DFT results

hexagonal PtBaSb (0001) (P63/mmc) / r²SCAN / surface formation energy: 0.84 J/m^2
orthorhombic Cu2Ni4Te3O12 (100) (P21212) / the study of adsorption in HSE06+D4 (starting from r2SCAN's structures) / ΔE_ads(H2O) at the HSE06-D4 level: -0.54 eV